Simulation summary

| compound | symmetry | system | method | B0 [GPa] |
|---|---|---|---|---|
| NiAuTe2 | P-3m1 | no spin | DFT (r2SCAN) | 94 |
| W2Ni3Si Laves phase | - | - | DFT (r2SCAN) | 288 |
| BaPt3Se4 | Pm-3n | no spin | DFT (r2SCAN) | 96 |
| KCaF3 | Pnma | - | DFT (r2SCAN) | 53 |
| LaCuGa2 | Cmcm | - | r2SCAN+rVV10 | 87 |
| LiIn2SbO6 | Pmn21 | - | DFT (r2SCAN) | 146 |
| EuRh2P2 | I4/mmm | - | DFT (r2SCAN) | 146 |
| CeMgAg2 | Fm-3m | - | DFT (PBE) | 54 |
| WRe2C | P3m1 | - | DFT (r2SCAN) | 383 |
| Fr2Se2 | P-62m | - | r2SCAN+rVV10 | 14 |
| GdIrAgH6 | F-43m | - | DFT (r2SCAN) | 78 |
| MgZr2In5 | I4/mmm | - | DFT (r2SCAN) | 82 |
| LiAg3Te2 | P21 | - | r2SCAN+rVV10 | 51 |
| RbMn2AlO6 | P-31c | - | r2SCAN+rVV10 | 76 |
| TiPd2Cd | Fm-3m | - | DFT (r2SCAN) | 154 |
| Ce2AsO2 | P-3m1 | - | DFT (r2SCAN) | 113 |
| NiCuZn2 | Fm-3m | - | DFT (r2SCAN) | 153 |
| half-Heusler LuNiBi | - | - | DFT (r2SCAN) | 93 |
| ScNb3S6 | P6322 | - | DFT (r2SCAN) | 94 |
| TiTaMoB6 | P-6m2 | - | DFT (r2SCAN) | 299 |
| Ba3Ru2As2F4 | I4/mmm | - | DFT (r2SCAN) | 75 |
| α-tungsten semicarbide | P-3m1 | - | DFT (r2SCAN) | 333 |
| Rb3LiBe4As4 | Cm | - | r2SCAN+rVV10 | 24 |
| TlMn3AlO8 | R3m | - | r2SCAN+rVV10 | 67 |
| NBT | Cmc21 | - | r2SCAN+rVV10 | 82 |
| Ti2TcSi6 | C222 | - | DFT (r2SCAN) | 175 |
| thallium pyrovanadate | P-3m1 | - | r2SCAN+rVV10 | 42 |
| Rb2MoSe4 | Pnma | - | r2SCAN+rVV10 | 18 |
| Ti2N2IF | C2/c | - | r2SCAN+rVV10 | 47 |
| Li2PtGe | F-43m | - | DFT (r2SCAN) | 99 |
| CsCd4Sb3 | Cmcm | - | r2SCAN+rVV10 | 38 |
| La2Pt2In | P4/mbm | - | DFT (r2SCAN) | 88 |